crystal  symmetry  case  functional  remark  change in the relaxed work of separation per Cd atom (its segregation energy from the crystal to the new surface, negative if it embrittles) [eV]  relative change in the relaxed work of separation (from the pure crystal's) [%]
iridium  Fm-3m  (111) cleavage through a layer of substitutional Cd on Ir sites, 3.91 Cd per nm² or 1 per 4 primitive cells of the plane, neutral cell, cut between atomic planes 2.22 Å apart  RPBE on rescaled r²SCAN geometries  the same calculation in r2SCAN missed its lab check  -1.53  -22.6